First-principles data

Formula  Space group  System  Theory  Result
NbTi  Cmmm  -  r2SCAN  density of states within about 0.2 eV of the Fermi level 1.538 states/eV per atom; mean Fermi velocity 3.862 10⁵ m/s
OPb  -  ultrathin sheet, both in-plane lattice constants changed by -1%  PBEsol+SOC  theoretical smallest direct gap 2.591 eV
SrPbNb2O6  P4/mmm  -2% uniaxial strain along [001]  PBE  density of states within about 0.2 eV of the Fermi level 0.317 states/eV per atom; energy relative to the unstrained cell 4.872 meV/atom; uniaxial stress, positive in tension -5.682 GPa
Co2InTb6  Immm  -  PBE  formation energy -0.26 eV/atom